Relaxed structures from a DFT study of In on B's site at the B core of the 30° Shockley partial in BP (F-43m)

They can include metastable forms and reference structures, such as a clean host or a free molecule. Learned potentials proposed many of the starting structures, and made any amorphous part.

The defect in the dipole's cell (B287InP288, charge +1, net moment 0.9 μB), relaxed in r2SCAN:
576
Lattice="17.1489 -15.7539 0.7958 16.2748 15.7539 -0.6512 0 0 12.8304" pbc="T T T"
B 10.006 5.539 -0.21
P 10.011 7.526 -0.243
B 11.882 8.181 -0.151
B 22.993 8.192 -0.198
P 13.77 4.905 -0.101
P 19.331 4.915 -0.086
B 15.623 5.559 -0.081
B 21.167 5.582 -0.131
P 15.609 7.524 -0.093
P 21.152 7.533 -0.137
B 17.461 8.177 -0.09
P 17.47 10.14 -0.068
P 11.905 10.158 -0.132
B 13.777 10.804 -0.074
B 19.319 10.792 -0.087
P 17.537 2.291 -0.017
B 13.815 2.941 -0.048
B 19.37 2.955 -0.045
P 13.832 12.772 -0.013
P 19.345 12.755 -0.034
B 15.7 13.43 0.012
P 10.332 -0.368 0.145
P 15.783 -0.333 0.083
B 12.124 0.311 0.074
B 17.61 0.327 0.061
B 10.364 -2.344 0.242
P 23.412 -5.554 0.361
B 8.577 -5.026 0.377
B 25.31 -4.915 0.432
P 8.578 -3.114 0.373
P 6.719 -5.626 0.467
B 4.907 -2.347 0.573
B 27.286 -2.256 0.701
P 4.958 -0.353 0.705
B 3.177 0.333 0.787
P 32.971 -0.337 0.925
B 31.154 0.334 0.968
P 3.364 2.309 0.959
B 5.264 2.95 1.033
P 27.371 -0.273 1.073
P 5.304 4.92 1.104
B 27.622 3.054 1.22
P 27.63 4.986 1.254
B 7.188 5.548 1.259
B 9.075 8.2 1.33
P 9.143 2.238 1.431
P 25.797 2.456 1.401
P 10.964 4.894 1.426
B 23.932 5.614 1.371
P 23.922 7.555 1.379
B 11.002 2.924 1.491
B 22.129 2.985 1.498
P 16.558 4.906 1.531
P 22.098 4.942 1.462
B 12.825 5.556 1.484
B 18.402 5.563 1.52
P 12.817 7.527 1.468
P 18.385 7.523 1.509
B 14.679 8.179 1.507
B 20.229 8.178 1.48
P 14.695 10.147 1.531
P 20.231 10.132 1.497
B 16.555 10.8 1.546
P 7.673 -0.542 1.597
P 24.02 0.072 1.58
B 20.388 0.341 1.634
P 14.759 2.286 1.581
P 20.307 2.306 1.56
B 16.602 2.943 1.577
P 16.599 12.766 1.605
B 18.452 13.425 1.595
B 16.823 -12.776 1.746
P 13.021 -0.344 1.712
P 18.56 -0.327 1.668
B 9.383 0.29 1.715
B 14.85 0.322 1.68
P 14.969 -13.435 1.753
P 16.863 -10.814 1.806
B 18.72 -10.167 1.824
P 18.729 -8.206 1.849
B 15.034 -7.529 1.843
P 15.015 -5.57 1.832
B 16.859 -4.915 1.822
P 11.284 -2.98 1.847
P 16.807 -2.951 1.775
P 22.124 -3.027 1.839
B 13.106 -2.308 1.788
B 18.644 -2.292 1.771
B 13.193 -10.13 1.852
P 13.192 -8.179 1.871
B 20.583 -7.569 1.891
P 20.565 -5.614 1.874
B 22.406 -4.962 1.931
B 11.317 -4.939 1.886
P 24.355 -8.214 2.033
B 9.497 -7.561 1.967
P 9.489 -5.619 1.974
B 7.649 -2.437 1.964
In 24.335 -2.217 2.04
B 25.782 0.614 1.973
P 26.25 -5.563 2.111
B 5.799 -4.98 2.094
P 5.811 -3.036 2.127
B 28.131 -4.931 2.26
P 28.18 -2.958 2.331
B 6.028 0.295 2.279
B 30.073 -2.316 2.396
P 2.269 -0.342 2.374
B 0.452 0.331 2.419
P 30.246 -0.334 2.556
B 28.463 0.336 2.631
P 6.214 2.258 2.629
P 28.515 2.336 2.773
B 8.13 2.864 2.943
P 8.133 4.866 2.907
B 26.701 5.622 2.881
B 24.837 3.127 2.981
P 24.839 5.028 2.972
B 10.008 5.539 2.996
P 10.011 7.525 2.971
B 22.999 8.185 3.011
P 11.959 2.272 3.141
P 23.033 2.383 3.132
P 13.768 4.903 3.107
P 19.335 4.914 3.123
B 15.622 5.559 3.127
B 21.173 5.579 3.081
P 15.609 7.524 3.114
P 21.155 7.533 3.071
B 11.882 8.181 3.06
B 17.462 8.178 3.117
P 17.473 10.142 3.139
P 11.903 10.158 3.083
B 13.775 10.804 3.139
B 19.324 10.796 3.119
B 23.057 0.414 3.226
P 17.543 2.291 3.191
B 13.81 2.938 3.162
B 19.377 2.952 3.165
P 13.825 12.773 3.207
P 19.361 12.76 3.169
B 15.692 13.43 3.225
P 17.727 -13.439 3.34
P 15.799 -0.333 3.289
P 21.285 -0.31 3.271
B 12.064 0.311 3.304
B 17.63 0.327 3.268
B 14.075 -12.762 3.384
B 19.599 -12.779 3.365
P 14.101 -10.8 3.437
P 19.648 -10.814 3.43
B 15.949 -10.151 3.421
P 15.955 -8.188 3.444
B 17.806 -7.539 3.449
P 17.788 -5.574 3.439
B 14.086 -4.92 3.437
P 14.041 -2.959 3.393
P 19.552 -2.95 3.43
B 15.872 -2.297 3.37
B 21.373 -2.286 3.45
P 10.23 -0.375 3.375
B 21.523 -10.172 3.492
P 10.426 -8.195 3.547
P 21.54 -8.198 3.512
B 12.265 -7.535 3.487
P 12.25 -5.582 3.478
B 19.638 -4.923 3.462
B 10.349 -2.331 3.453
B 23.417 -7.546 3.606
P 23.422 -5.557 3.58
B 8.552 -4.961 3.591
P 8.539 -3 3.589
P 6.716 -5.621 3.676
B 25.343 -4.957 3.728
B 4.94 -2.35 3.777
P 25.529 -3.014 3.907
P 5.079 -0.372 3.886
B 25.801 0.532 3.854
B 27.349 -2.286 3.996
B 3.249 0.322 3.966
P 27.484 -0.299 4.196
P 32.946 -0.337 4.155
B 31.125 0.333 4.203
P 3.377 2.302 4.158
B 5.271 2.939 4.23
P 5.309 4.913 4.307
B 27.615 3.029 4.404
P 25.793 2.39 4.474
P 27.624 4.969 4.455
B 7.189 5.541 4.466
P 9.117 2.228 4.648
P 10.959 4.888 4.637
B 23.93 5.618 4.608
P 23.922 7.556 4.604
B 9.085 8.168 4.562
P 24.185 -0.272 4.748
B 10.989 2.914 4.7
B 22.12 3 4.736
P 16.558 4.906 4.738
P 22.094 4.949 4.686
B 12.823 5.551 4.693
B 18.402 5.563 4.726
P 12.817 7.523 4.677
P 18.385 7.522 4.716
B 14.68 8.176 4.715
B 20.228 8.177 4.687
P 14.698 10.144 4.739
P 20.228 10.129 4.707
P 14.762 2.286 4.785
P 20.304 2.304 4.781
B 16.603 2.944 4.783
B 16.558 10.799 4.753
P 16.604 12.765 4.809
B 18.459 13.425 4.797
P 13.038 -0.344 4.9
P 18.552 -0.329 4.897
B 14.86 0.322 4.875
B 20.378 0.335 4.869
P 14.964 -13.434 4.969
B 16.821 -12.772 4.96
P 16.865 -10.808 5.016
B 18.726 -10.156 5.034
P 15.013 -5.572 5.043
B 16.854 -4.917 5.034
P 11.288 -2.981 5.048
P 16.794 -2.953 4.995
B 13.109 -2.307 4.991
B 18.622 -2.295 5.001
B 9.274 0.278 4.985
B 13.188 -10.138 5.058
P 13.188 -8.185 5.079
P 18.741 -8.188 5.057
B 15.031 -7.532 5.052
B 20.606 -7.538 5.1
P 20.598 -5.566 5.082
B 11.319 -4.939 5.088
B 22.464 -4.906 5.144
P 22.443 -2.931 5.067
P 24.357 -8.224 5.246
B 9.497 -7.561 5.164
P 9.49 -5.621 5.162
B 24.332 -2.24 5.188
B 5.793 -4.984 5.307
B 7.623 -2.43 5.261
P 26.258 -5.616 5.353
P 5.798 -3.043 5.353
B 28.133 -4.937 5.485
P 28.22 -2.955 5.588
B 30.085 -2.314 5.635
P 2.298 -0.343 5.559
B 0.48 0.332 5.608
B 5.913 0.312 5.552
P 7.613 -0.538 5.665
P 30.167 -0.325 5.798
B 28.32 0.363 5.875
P 6.189 2.269 5.851
P 28.472 2.34 5.988
P 8.129 4.866 6.119
B 26.703 5.608 6.087
B 8.12 2.871 6.156
B 24.9 2.964 6.173
P 24.871 4.938 6.172
B 10.009 5.529 6.212
P 10.016 7.509 6.186
B 22.992 8.194 6.218
P 11.969 2.272 6.345
P 23.078 2.322 6.308
P 13.771 4.904 6.314
P 19.331 4.915 6.331
B 15.623 5.559 6.334
B 21.165 5.585 6.292
P 15.61 7.523 6.322
P 21.151 7.535 6.281
B 11.885 8.174 6.27
B 17.462 8.177 6.325
P 11.91 10.15 6.293
P 17.471 10.14 6.347
B 13.782 10.801 6.347
B 19.319 10.794 6.328
B 23.223 0.361 6.388
P 17.537 2.291 6.401
B 13.815 2.94 6.367
B 19.369 2.953 6.375
P 13.848 12.77 6.417
P 19.348 12.756 6.379
B 15.71 13.43 6.434
P 17.737 -13.438 6.543
P 15.783 -0.334 6.501
P 21.374 -0.319 6.46
B 12.123 0.311 6.489
B 17.612 0.327 6.481
B 14.054 -12.768 6.595
B 19.608 -12.779 6.567
P 14.094 -10.804 6.646
P 19.653 -10.813 6.634
B 15.946 -10.151 6.629
P 17.797 -5.569 6.644
B 14.08 -4.921 6.646
P 14.033 -2.959 6.605
P 19.609 -2.947 6.607
B 15.861 -2.298 6.582
B 21.467 -2.283 6.625
P 10.331 -0.369 6.56
B 21.527 -10.172 6.696
P 15.957 -8.187 6.651
P 21.545 -8.195 6.718
B 12.261 -7.539 6.695
B 17.811 -7.534 6.656
P 12.244 -5.583 6.687
B 19.652 -4.914 6.665
B 10.363 -2.345 6.656
P 10.42 -8.198 6.754
B 23.417 -7.546 6.813
P 23.421 -5.556 6.784
B 8.577 -5.025 6.793
P 8.577 -3.115 6.788
P 6.718 -5.625 6.883
B 25.296 -4.879 6.881
P 25.296 -2.864 6.869
B 4.909 -2.347 6.987
P 4.958 -0.353 7.119
B 27.228 -2.255 7.158
B 3.177 0.333 7.202
P 32.972 -0.336 7.342
B 31.156 0.337 7.386
P 3.365 2.31 7.374
B 5.264 2.95 7.448
P 27.374 -0.282 7.506
P 5.305 4.92 7.519
B 27.601 3.025 7.641
P 27.619 4.967 7.67
B 7.188 5.545 7.675
B 9.075 8.197 7.747
P 9.143 2.236 7.847
P 25.769 2.397 7.821
P 10.967 4.885 7.843
B 23.932 5.612 7.785
P 23.921 7.552 7.793
B 11.003 2.918 7.907
B 22.137 2.973 7.912
P 16.557 4.907 7.946
P 22.101 4.934 7.876
B 12.827 5.552 7.901
B 18.4 5.564 7.934
P 12.821 7.522 7.885
P 18.385 7.524 7.924
B 14.682 8.176 7.923
B 20.228 8.183 7.894
P 14.7 10.144 7.948
P 20.231 10.135 7.912
P 7.673 -0.543 8.011
P 14.758 2.286 7.996
P 20.313 2.299 7.975
B 16.599 2.945 7.992
B 16.559 10.8 7.962
P 16.611 12.766 8.02
B 18.46 13.426 8.01
P 13.019 -0.345 8.127
P 18.569 -0.329 8.084
P 24.077 -0.273 8.074
B 9.382 0.289 8.131
B 14.848 0.323 8.095
B 20.401 0.334 8.05
P 14.971 -13.432 8.169
B 16.826 -12.771 8.161
P 16.868 -10.807 8.221
B 18.728 -10.155 8.24
P 15.016 -5.571 8.247
B 16.86 -4.915 8.237
P 16.814 -2.952 8.19
B 13.101 -2.308 8.203
B 18.659 -2.294 8.186
B 13.185 -10.14 8.268
P 13.188 -8.185 8.286
P 18.743 -8.188 8.264
B 15.033 -7.531 8.258
B 20.607 -7.537 8.306
P 20.598 -5.565 8.288
B 11.315 -4.939 8.301
B 22.461 -4.904 8.349
P 11.281 -2.98 8.263
P 22.428 -2.93 8.28
P 24.355 -8.217 8.45
B 9.496 -7.562 8.382
P 9.488 -5.621 8.389
B 7.648 -2.437 8.379
B 24.282 -2.234 8.353
B 25.765 0.537 8.396
P 26.24 -5.562 8.523
B 5.798 -4.979 8.509
P 5.811 -3.036 8.542
B 28.124 -4.928 8.676
P 28.172 -2.951 8.745
B 6.028 0.294 8.693
B 30.074 -2.314 8.813
P 2.272 -0.341 8.788
B 0.455 0.333 8.834
P 30.251 -0.333 8.975
P 6.214 2.257 9.044
B 28.471 0.34 9.051
P 28.517 2.335 9.19
P 8.133 4.864 9.322
B 26.698 5.619 9.295
B 8.13 2.863 9.358
B 24.839 3.119 9.386
P 24.839 5.02 9.383
B 10.009 5.533 9.409
P 10.014 7.517 9.376
B 22.999 8.186 9.423
P 23.052 2.346 9.518
P 13.768 4.902 9.524
P 19.335 4.914 9.534
B 15.622 5.558 9.542
B 21.17 5.586 9.486
P 15.61 7.523 9.53
P 21.154 7.536 9.481
B 11.883 8.18 9.472
B 17.463 8.178 9.533
P 11.903 10.159 9.493
B 19.325 10.797 9.535
B 23.085 0.362 9.62
P 11.959 2.27 9.558
P 17.542 2.291 9.603
B 13.81 2.937 9.578
B 19.376 2.952 9.575
P 17.475 10.142 9.554
B 13.777 10.805 9.551
P 13.839 12.774 9.61
P 19.364 12.76 9.586
B 15.702 13.431 9.634
P 15.798 -0.333 9.7
P 21.298 -0.314 9.689
B 12.064 0.31 9.719
B 17.629 0.328 9.678
P 17.73 -13.437 9.754
B 14.076 -12.76 9.798
B 19.601 -12.776 9.779
P 19.65 -10.811 9.844
B 15.95 -10.148 9.835
P 14.039 -2.96 9.805
P 19.601 -2.949 9.814
B 15.868 -2.298 9.777
B 21.449 -2.279 9.835
P 10.229 -0.375 9.79
P 14.102 -10.799 9.851
B 21.524 -10.169 9.906
P 15.959 -8.186 9.857
P 21.544 -8.193 9.926
B 12.264 -7.536 9.901
B 17.811 -7.533 9.863
P 12.249 -5.583 9.892
P 17.796 -5.569 9.85
B 14.084 -4.921 9.85
B 19.649 -4.915 9.871
B 10.348 -2.331 9.869
P 10.425 -8.198 9.96
B 23.417 -7.543 10.019
P 23.42 -5.554 9.986
B 8.552 -4.96 10.005
P 8.537 -3 10.004
P 25.306 -2.871 9.994
P 6.716 -5.62 10.091
B 25.296 -4.879 10.076
B 4.942 -2.349 10.193
B 27.25 -2.264 10.335
P 5.08 -0.372 10.302
B 25.802 0.538 10.283
B 3.25 0.323 10.381
P 27.482 -0.293 10.602
P 32.951 -0.336 10.568
B 31.131 0.337 10.617
P 3.377 2.303 10.573
B 5.271 2.94 10.645
P 5.309 4.914 10.72
B 27.617 3.033 10.817
P 25.795 2.399 10.886
P 27.625 4.973 10.869
B 7.189 5.543 10.879
B 9.08 8.181 10.941
B 23.93 5.619 11.015
P 23.922 7.557 11.015
P 9.117 2.228 11.063
B 10.989 2.915 11.116
B 22.119 3.01 11.109
P 10.958 4.888 11.051
P 22.093 4.955 11.081
B 12.823 5.552 11.108
B 18.402 5.563 11.14
P 12.817 7.524 11.09
P 18.385 7.522 11.131
B 14.68 8.176 11.13
B 20.228 8.176 11.101
P 20.229 10.129 11.122
P 24.179 -0.252 11.161
P 14.762 2.286 11.2
P 20.303 2.308 11.186
B 16.603 2.944 11.197
P 16.558 4.906 11.152
P 14.698 10.144 11.152
B 16.558 10.799 11.167
P 16.604 12.765 11.223
B 18.46 13.425 11.213
P 13.038 -0.344 11.315
P 18.549 -0.326 11.303
B 14.86 0.322 11.288
B 20.372 0.34 11.275
P 14.967 -13.432 11.382
B 16.823 -12.771 11.373
P 16.866 -10.807 11.43
B 18.726 -10.154 11.448
B 16.855 -4.916 11.443
P 16.796 -2.953 11.39
B 13.11 -2.307 11.404
B 18.625 -2.294 11.381
B 9.274 0.278 11.4
B 13.189 -10.136 11.472
P 13.189 -8.183 11.493
P 18.742 -8.187 11.471
B 15.032 -7.531 11.465
B 20.606 -7.536 11.513
P 15.013 -5.572 11.455
P 20.598 -5.564 11.494
B 11.319 -4.939 11.502
P 11.288 -2.98 11.462
P 22.432 -2.921 11.479
B 24.304 -2.219 11.477
B 9.497 -7.56 11.577
P 9.49 -5.621 11.576
B 22.463 -4.899 11.552
P 24.355 -8.22 11.653
P 26.249 -5.594 11.712
B 5.794 -4.985 11.722
B 7.623 -2.43 11.677
P 5.799 -3.044 11.769
B 28.125 -4.925 11.883
P 28.207 -2.939 11.938
B 30.083 -2.309 12.01
P 2.299 -0.343 11.974
B 0.481 0.332 12.023
B 5.913 0.313 11.968
P 7.613 -0.538 12.081
P 30.172 -0.324 12.204
B 28.325 0.365 12.283
P 6.189 2.27 12.267
P 28.476 2.346 12.399
P 8.128 4.87 12.532
B 26.707 5.615 12.5
B 8.12 2.873 12.571
B 24.901 2.981 12.581
P 24.871 4.951 12.583
B 23.171 0.455 12.737
P 23.054 2.383 12.685
P 11.969 2.273 12.76
P 21.35 -0.303 12.869
P 17.737 -13.439 12.958
B 14.057 -12.766 13.007
B 19.607 -12.781 12.982
P 19.651 -10.815 13.049
B 15.946 -10.152 13.043
P 14.037 -2.958 13.016
P 25.478 -2.962 12.968
P 19.56 -2.945 12.992
B 15.868 -2.297 12.989
B 21.387 -2.28 12.999
P 14.095 -10.801 13.06
B 21.525 -10.174 13.11
P 15.955 -8.188 13.065
P 21.54 -8.199 13.132
B 12.263 -7.536 13.109
B 17.807 -7.538 13.07
P 12.245 -5.581 13.101
P 17.791 -5.572 13.056
B 14.082 -4.92 13.059
B 19.642 -4.92 13.074
P 10.421 -8.192 13.167
B 23.415 -7.545 13.225
